With DFT-LDA, we obtain for ZrTa2Si2 (#127) a N(E) within ~0.2 eV of EF of 0.256 states/eV per atom.

Calculations on HgSnGaF6 (#143) with vdW-DF3-opt1 yield a N(E) within ~0.2 eV of EF of 0.355 states/eV per atom.

Calculations on HfNi2As2 (#139) with DFT-LDA yield a N(E) within ~0.2 eV of EF of 0.553 states/eV per atom.

Calculations on Fe7Sn (#139) with DFT (r2SCAN) yield a N(E) within ~0.2 eV of EF of 0.513 states/eV per atom, a degree of spin polarisation around EF of -31.89 % and a maximum local spin moment of 2.660 μ_B.

Calculations on CrIr2 (C2/m) with DFT (r2SCAN) yield a N(E) within ~0.2 eV of EF of 0.894 states/eV per atom, a Voigt–Reuss–Hill shear modulus of 191.7 GPa, a VRH-averaged elastic modulus E of 486.2 GPa, a Poisson's ratio from the Hill-averaged bulk and shear moduli of 0.268, a longitudinal sound velocity vl (polycrystalline) of 5.766 km s⁻¹ and a transverse acoustic velocity vT in polycrystalline form of 3.246 km s⁻¹.

With rMS-RPBEl, we obtain for Zr2NbB6 (R-3m) (on the lattice of NbW2B6) a N(E) within ~0.2 eV of EF of 0.192 states/eV per atom.

Calculations on Ta4RhSn (I422) with DFT (r2SCAN) yield a N(E) within ~0.2 eV of EF of 0.794 states/eV per atom, a Voigt–Reuss–Hill shear modulus of 21.60 GPa, a VRH-averaged elastic modulus E of 62.63 GPa, a second-order elastic constant C11 of 257.2 GPa, a second-order elastic constant C12 of 218.0 GPa and a second-order elastic constant C13 of 147.1 GPa.

With optB88-vdW+SOC, we obtain for CoNi2Ga (#123) a N(E) within ~0.2 eV of EF of 1.105 states/eV per atom, a maximum local spin moment of 1.139 μ_B and a largest magnitude of the atomic orbital moment μL of 0.084 μ_B.

Calculations on Y3ScGeBiSe2 (#6) (on the lattice of Y3ScGeBiTe2) with HSE03 yield a N(E) within ~0.2 eV of EF of 0.302 states/eV per atom.

Calculations on Pt5Zn3 (#65) with WC yield a N(E) within ~0.2 eV of EF of 0.550 states/eV per atom.

With mBEEF, we obtain for WNiP (#189) (-3.6% uniaxial strain along [0001]) a N(E) within ~0.2 eV of EF of 0.674 states/eV per atom.

Calculations on NbAu2 (#191) with hybrid DFT (HSE06) yield a N(E) within ~0.2 eV of EF of 0.215 states/eV per atom and a mean Fermi speed of 8.591 10⁵ m/s.